First-principles data

| Compound | Space group | System | Theory | Remark | Result |
|---|---|---|---|---|---|
| molybdenum monophosphide (MoP) | P-6m2, no. 187 | Cr interstitial | r²SCAN | - | Cr Bader charge 0.37 e; atomic magnetic moment of chromium 0 Bohr magnetons; V_rel 15.8 Å3; shortest chromium-phosphorus distance 2.13 Å; shortest chromium-molybdenum distance 2.35 Å |
| gaseous AlMe(NMe2)2 | - | name: bis(dimethylamido)(methyl)aluminium | G0W0@ωB97X-D3(BJ)//ωB97X-D3(BJ) | not checked against measurements | binding energy of occupied level 8 counted down from the HOMO, degenerate levels counted once 14.9 eV; binding energy of occupied level 9 counted down from the HOMO, degenerate levels counted once 15.3 eV; binding energy of occupied level 10 counted down from the HOMO, degenerate levels counted once 15.7 eV; binding energy of occupied level 11 counted down from the HOMO, degenerate levels counted once 16.3 eV; binding energy of occupied level 12 counted down from the HOMO, degenerate levels counted once 20.0 eV; binding energy of occupied level 13 counted down from the HOMO, degenerate levels counted once 21.8 eV |
| a-InGaZnO4 with 6.9 surface OH sites per nm² | - | band of the Ga-O stretch of OH bonded to Ga (mixed with the bend of OH bonded to two Zn; the lower in wavenumber of 2 such; one mode per cell) at the reacting site before the step O-HfCl3* + H2O → O-HfCl2(OH)* + HCl (earlier: HfCl4 binds at O-H and loses Cl as HCl), 1.2 nm² cell | r2SCAN+rVV10 | not checked against measurements; one small patch, and a learned potential made the glass; other bonds also changed, which the equation doesn't show | absolute IR intensity A per cell (E-field perpendicular to the surface) 24 km/mol |
| the aqueous cleavage of the Al-N bond of Al(OH)F(H2O)-NHAl(OH)2(H2O) (a cluster model of AlN) by acid hydrolysis with H3O⁺ | - | 3 further explicit waters, etchant at 1 mol/L, hydrolysis | ωB97M-V/SMD//B3LYP-D4 | this method missed its lab check; the change with temperature is unreliable; the metal has fewer neighbors than in many solids, so may react far more easily than its film; the metal may hold too few waters; ωB97M-V's barriers on metals are below measured ones; forms with a further bridge, which can be much lower, were left out | Δ‡G at 80 °C (greatest increase from the reactants or any preceding local minimum) 74.4 kJ mol⁻¹; log₁₀(k_TST/s⁻¹) per bond (80 °C, [etchant] = 1 M) 1.9; Δ‡G at 160 °C (greatest increase from the reactants or any preceding local minimum) 76.1 kJ mol⁻¹; log₁₀(k_TST/s⁻¹) per bond (160 °C, [etchant] = 1 M) 3.8 |
| added V atom in a-Ru46W28N26 | - | relaxed from the largest voids, mean over sites | r²SCAN | a learned potential made the glass | V Bader charge in the transition state for the lowest-barrier migration hop 1.39 e; Bader atomic volume of V at the saddle point of the lowest-barrier jump 9.0 Å3; on-site magnetic moment of vanadium at the saddle point of the lowest-activation-energy hop 0.3 Bohr magnetons; minimum V–neighbour separation at the saddle point of the most facile hop 1.91 Å |
| amorphous GaF3 | - | ligand transfer F* + SiHCl(CH3)2 → Cl* + SiHF(CH3)2, which hands Cl to a top Ga atom (originally bonded to 5 F), 1.39 nm² cell | RPBE//r2SCAN+rVV10 | r2SCAN+rVV10 missed its lab check on barriers; one site of one small amorphous model | E_a from the adsorbed state 0.42 eV; TS energy relative to separated reactants 0.50 eV; backward barrier from the adsorbed product state 0.73 eV |
| solid In2(tmeda)(Me)6 | - | molecular crystal, space group P21/c, 2 formula units per primitive cell, hypothetical packing copied from the Ga analogue | r2SCAN-D4//rev-vdW-DF2 | the same calculation in rev-vdW-DF2 missed its lab check on differences between like compounds; melting and decomposition are ignored; this method overstates metal-organics' vapor pressures, on average over tenfold; the real compound may be bridged, and far less volatile; a very soft mode may overstate the entropy and pressure | common logarithm of the equilibrium vapor pressure in Pa at 25 °C 0.4 |
| ordered In0.25Al0.75As | P-43m, no. 215 | H replacing As, an ordered alloy | HSE06 | - | max. stable charge state q 2 e; lower end of the stable charge-state range -2 e |